magnesium hexafluorogermanate (R-3, rhombohedral) by r2SCAN+rVV10 => bulk modulus 38 GPa